{"formula": "monoclinic ZrO2", "sg": "P21/c", "case": "N on O's site next to a vacancy of O, charge 0, spin 1/2, on the O site with 4 Zr at a mean 2.21 Å and the O site with 3 Zr at a mean 2.09 Å, about C1 symmetry, nucleus: Zr with 5 O at 2.09 to 2.18 Å and 1 N at 2.12 Å, 4.14 Å from the atom with the most spin", "xc": "r2SCAN on HSE06 geometries", "remark": "hardly checked against measurements for such a metal; much of the isotropic part may be the PAW potential's error; the isotropic part is numerically unsure by about 3 MHz; the orbital term is left out, and may be large; the isotropic part lacks core polarization; in a test radical the isotropic part was over 25% off the all-electron value", "isotropic ⁹¹Zr hyperfine coupling a [MHz]": -32.7}